First-principles data

B3LYP-D4/C-PCM with no outer waters gives the [Ge(OH)3(H2O)2]⁺ cation in water (singlet trigonal-bipyramidal complex) a highest harmonic frequency of 3781 cm^-1.
r2SCAN+rVV10 gives adsorbed Sn cluster of size n = 6 on Si(111) whose top Si atoms each carry one H (most stable isomer not lying flat on the surface) a minimum Sn–Sn distance within the cluster of 2.86 angstrom, a distance to the nearest surface H atom of 2.97 angstrom, a Bader charge transfer from the cluster to the support (positive when the cluster loses electrons) of 0.08 e, a m_s of the cluster (Hirshfeld, net) of 0.0 μ_B and a cluster–support adhesion energy, E_adh (gas-phase cluster fixed in the adsorbed geometry as reference, positive for binding) of 0.44 eV.
r2SCAN+rVV10 gives RuO4 adsorbed on a full inhibitor layer of acetylacetone (enol) (bound by Hacac + NH2* → C5H7O2* + NH3; 3.4 per nm²) on amorphous Si3N4 with 4.3 NH2 and 4.3 NH per nm² (1.16 nm² cell) (remark: one patch of a glass that a learned potential made; the slab has a lower form) a shortest distance from the molecule's Ru to an inhibitor's H of 3.03 angstrom, a h(Ru) of the precursor above the uppermost heavy atom of the unperturbed layer of 1.0 angstrom and a sum of the Bader net atomic charges over the adsorbed molecule of -0.19 e.
HSE06 on r2SCAN+rVV10 geometries predicts that Pca2₁ ZrO2 with 3.12% Sr on cation sites, compensated by vacancies on 1.56% of O sites ((001) film, ε_xx = ε_yy = +3%, single SQS cell (Zr31SrO63)) (remark: not checked against measurements) has a calculated E_gap (counting any defect levels) of 4.94 eV.
r²SCAN gives a boron-on-gallium substitution (BGa) in rhombohedral ZnInGaO4 (R3m, No. 160) a B–O nearest-neighbour bond length for charge +2 of 1.45 angstrom, a B displacement from the ideal lattice site, charge state +2 of 0.50 angstrom, a B–O nearest-neighbour bond length for charge +1 of 1.48 angstrom, a B displacement from the ideal lattice site, charge state +1 of 0.46 angstrom, a B–O nearest-neighbour bond length for charge 0 of 1.49 angstrom and a B displacement from the ideal lattice site, charge state 0 of 0.44 angstrom.
r2SCAN + Boltzmann transport gives monoclinic AuAl (P21/m, No. 11) (remark: this method missed its lab check) a xx component of the phonon-limited resistivity tensor at T = 295 K, a direction of 18.1 uOhm cm, a yy component of the phonon-limited resistivity tensor at T = 295 K, b direction of 14.7 uOhm cm, a ρ_zz at 295 K (phonon-limited) of 8.06 uOhm cm, an off-diagonal xz component of the phonon-limited resistivity tensor at 295 K of 0.812 uOhm cm and a directionally averaged electron-phonon resistivity at 295 K of 12.1 uOhm cm.
r²SCAN gives an O atom (bonded to 3 Ga; 2.75 Å from the defect) at an O vacancy holding two H (charge 0; as two H on metals; the missing O was bonded to 3 Ga; nearest metals Ga at 1.6 Å, Ga at 2.2 Å, Ga at 3.1 Å, Zn at 3.2 Å and Ga at 3.3 Å) in amorphous Ga-Zn oxide (Ga:Zn = 2:1) (remark: not checked against measurements; a learned potential made the glass; with the core hole its sign may differ) an initial-state oxygen 1s core-electron binding energy minus its mean value in the film without defects of 0.18 eV and an O 1s BE shift (initial state only, same atom, defective minus pristine) of -0.09 eV.
optB88-vdW//r2SCAN+rVV10 gives the reaction OH* + BuSH → SBu* + H2O (BuSH = butanethiol) on (0001) surface of wurtzite CoO bearing 5.7 bridging OH groups per square nanometre, representing cobalt native oxide (1.40 nm² supercell) (remark: r2SCAN+rVV10 missed its lab check on barriers; includes a rearrangement of the surface; this method nearly closes the oxide's gap) a ΔE‡ (from the adsorbed state) of 0.14 eV.
ωB97X-D3(BJ) gives gaseous MoCl(NCMe)2⁺ (quintet, cation of: bis(acetonitrile)chloromolybdenum) a Hirshfeld charge on Mo of 0.63 e, a Hirshfeld charge on Cl of -0.23 e, a least positive Hirshfeld charge on one acetonitrile ligand of 0.28 e, a most positive Hirshfeld charge on one acetonitrile ligand of 0.32 e, a Hirshfeld spin on Mo of 3.50 and a Hirshfeld spin on Cl of 0.16.
r2SCAN ΔSCF gives an O atom (neighbours Ga at 1.82 Å (which has 4 O), In at 2.08 Å (5 O), In at 2.13 Å (5 O)) in amorphous In-Ga oxide (In:Ga = 3:1) (defect-free, quenched sample 3) (remark: not checked against measurements; a learned potential made the glass) a ΔE_B(O 1s) with respect to the pristine-film O average of 0.22 eV.
ωB97X-D3(BJ) predicts that gaseous InMe2(acac)⁻ (doublet, anion of: (acetylacetonato)dimethylindium) has a Hirshfeld charge on In of 0.60 e, a Hirshfeld charge on each CH3 ligand of -0.28 e, a Hirshfeld charge of the acetylacetonate ligand of -1.04 e, a Hirshfeld spin on In of 0.02, a Hirshfeld spin density on each methyl ligand of 0 and a Hirshfeld spin population on the acetylacetonato ligand of 0.97.
scalar-relativistic PBE0 gives the isolated neutral Cu–Pb diatomic system (lowest potential curve found, separated-atom asymptote set to zero) (remark: not checked against measurements; lacks spin-orbit coupling, which matters here) a two-body interaction energy at 1.6 Å separation of 12.00 eV, a two-body interaction energy at 1.8 Å separation of 3.623 eV, a two-body interaction energy at 2 Å separation of 0.081 eV and a two-body interaction energy at 2.2 Å separation of -1.336 eV.
rev-vdW-DF2 gives the band of the Si-C stretch of CH3 bonded to Si (mixed with the motion of the slab's own bonds; 4 modes per cell) on amorphous SiO2 with 4.1 Si-CH3 per nm² (cell area 1.5 nm²) (remark: such values missed their lab check in r2SCAN+rVV10; one small patch, and a learned potential made the glass; less sure, as it couples to atoms that were held) an ω_harm (intensity-weighted mean) of 756 cm^-1.
LAK on r2SCAN geometries gives an O atom (neighbours Zn at 1.93 Å (which has 4 O), Zn at 1.96 Å (4 O), In at 2.06 Å (5 O), Zn at 2.23 Å (4 O); 2.31 Å from the defect) at interstitial H (charge 0; as H on metal; nearest metals Zn at 1.7 Å, Zn at 1.9 Å, Zn at 2.5 Å, Zn at 3.1 Å and Zn at 3.1 Å) in a-In-Zn-O (cation ratio In:Zn = 1:1) (remark: a learned potential made the glass; the structure isn't a minimum in HSE06; this form is never the stable one in HSE06) a local s spin magnetization inside the PAW sphere of 0.006 electrons and a spin-up minus spin-down p occupancy of the atom's PAW sphere of 0.079 electrons.
scalar-relativistic r2SCAN predicts that the Sc–Sc pair (neutral atoms, isolated) (lowest state found, φ defined by V(r) = (Z_1Z_2e²/4πε_0r)φ(r)) (remark: not checked against measurements) has a V(r)/[Z₁Z₂e²/(4πε₀r)] at a separation of 1.8 Å of 0.000266, a V(r)/[Z₁Z₂e²/(4πε₀r)] at a separation of 2 Å of -0.000133 and a V(r)/[Z₁Z₂e²/(4πε₀r)] at a separation of 2.2 Å of -0.000327.
LAK on r2SCAN geometries predicts that In2O3 (Ia-3) doped on In sites at an atomic ratio Mo/(Mo + In) = 6.25% (1.9×10²¹ cm⁻³) (charge-neutral periodic doping, site bonded to 6 oxygen atoms, cell fixed to the undoped r2SCAN lattice, dopant site symmetry -3, no spin-orbit interaction) (remark: the same calculation in HSE06 missed its lab check; another form is close in energy, and other methods may prefer it; dopant states pin the Fermi level, so the carrier count is an estimate) has a calculated doping-induced band gap change between the host-like band edges of 0.179 eV.
RPBE predicts that Ir2P (Fm-3m) (remark: not checked against measurements; the lattice has imaginary phonons at 295 K in one or more functionals) has a Sharvin conductance per unit area through the (001) plane of 0.778 ×10¹⁵ S/m², a Sharvin conductance per unit area through the (110) plane of 0.801 ×10¹⁵ S/m², a Sharvin conductance per unit area through the (111) plane of 0.821 ×10¹⁵ S/m² and a ballistic conductance per area, mean over all planes of 0.798 ×10¹⁵ S/m².
harmonic transition-state theory on optB88-vdW//rev-vdW-DF2 predicts that the reaction CH3NCH* → CH2NCH* + H* on Hf/N-terminated HfN(100) (remark: the same calculation in rev-vdW-DF2 missed its lab check on barriers; the program warned about an electronic state) has a lg(k_fwd/s⁻¹) at 200 °C of 1.9, a lg(k_fwd/s⁻¹) at 300 °C of 3.7, a lg(k_fwd/s⁻¹) at 400 °C of 5.1 and a common logarithm of the rate constant of the back reaction in s⁻¹ per site, at 300 °C and unit coverages of 6.5.
ωB97M-V//ωB97X-D3(BJ) predicts that the gas-phase dissociative ionization e⁻ + Ni(MeCp)(OH) → Ni(OH) + MeCp⁺ + 2 e⁻ (remark: not checked against measurements; a ground state's spin is unsure) has a thermodynamic energy threshold E_thr at 0 K of 11.37 eV.
GGA-PBEsol predicts that Pca2₁ Hf0.5Zr0.5O2 with 6.25% Fe on cation sites, compensated by vacancies on 1.56% of O sites (fully relaxed at zero stress, one Hf15Zr15Fe2O63 special quasirandom structure, uniform switching path that exchanges the polar and spacer layers) (remark: not checked against measurements; another path to the same state is lower) has a ferroelectric switching barrier of 88.1 meV per formula unit.
PBE0-D3(BJ)//ωB97X-D3(BJ) gives dissociative electron attachment to gas-phase GeH(CF3) yielding Ge(CF3)⁻ + H (remark: not checked against measurements) a thermodynamic energy threshold E_thr at 0 K of 1.03 eV.
r²SCAN gives the C11b MoSi2(110)/C/C11b MoSi2(110) junction with 7.1 C atoms/nm² (from bottom to top, no twist between close-packed directions) (remark: this method missed its lab check; an idealized interface; a lower structure may exist) a work of separation at the weakest cut of 3.10 J m-2.
PBE0-D3(BJ)//ωB97X-D3(BJ) gives the gas-phase dissociation HfCpH2 → HfH2 + Cp (remark: not checked against measurements) a 0 K bond dissociation energy of 4.76 eV.
r2SCAN + spin-orbit coupling + Boltzmann transport with a constant mean free path predicts that WAs2 (C2/m) (r2SCAN structure, axes b < c < a) (remark: not checked against measurements) has a transverse ordinary magnetoresistance Δρ/ρ_0 (three-axis mean, B × mean free path = 100 T·nm) of 1.3 %, a transverse ordinary magnetoresistance Δρ/ρ_0 (three-axis mean, B × mean free path = 1000 T·nm) of 47 %, a relative resistivity change from orbital motion in a longitudinal magnetic field, averaged over three axes at Bℓ = 100 T nm of 0.68 % and a relative resistivity change from orbital motion in a longitudinal magnetic field, averaged over three axes at Bℓ = 1000 T nm of 21 %.